First-principles data

According to SCAN, Ruddlesden-Popper Ba2SnO4 (I4/mmm) (+2% uniaxial strain along [110]) has a median of the energy distribution of optical transitions of 8.889 eV, a total energy per atom referenced to zero strain of 3.183 meV/atom and an applied uniaxial stress (σ > 0 for tension) of 3.211 GPa.

According to TASK, monoclinic Al2Cl2SSe (Pm, No. 6) has a median of the energy distribution of optical transitions of 9.663 eV.